{"formula": "AgMgPdZr", "sg": "F-43m", "xc": "HISS+SOC", "DOS within ~0.2 eV of E_F [states/eV per atom]": 0.612, "⟨v_F⟩ [10⁵ m/s]": 5.137}
{"formula": "Ba2Br5ClInTl", "sg": "P1", "case": "in the Sr2TlInBr5Cl lattice", "xc": "DD-RSH-CAM", "calculated minimum direct band gap [eV]": 5.054}
{"formula": "ZnO", "sg": "R3m", "expt.": "ZnO (wurtzite, P63mc): band gap 3.35 eV (300 K, direct)", "xc": "DFT-HSE06", "calculated energy gap [eV]": 2.46}
{"formula": "Ba4CaSb4Sc3", "sg": "I-42m", "xc": "DFT-r2SCAN", "V/N [Å^3/atom]": 35.5}
{"formula": "HfMgPd2", "sg": "Fm-3m", "case": "+2% biaxial strain parallel to (111)", "xc": "DFT-HSE06", "remark": "without LO-TO splitting", "ω_max(Γ) [1/cm]": 273}
{"formula": "Ca2PdRh", "sg": "Fm-3m", "case": "on the lattice of Ca2PdAu", "xc": "DFT-r2SCAN", "DOS within ~0.2 eV of E_F [states/eV per atom]": 0.402, "directionally averaged bare plasma frequency [eV]": 5.098, "mean ρ_0 × λ over crystal directions [10⁻¹⁶ Ω m²]": 14.71}
{"formula": "HfZr5Rh4Cu2", "sg": "I4mm", "case": "+3% biaxial strain in the (110) plane", "xc": "HISS", "V/N [Å^3/atom]": 17.5}
{"formula": "OTiVZr", "sg": "Immm", "xc": "DFT-HSE06", "calculated energy gap [eV]": 0.00}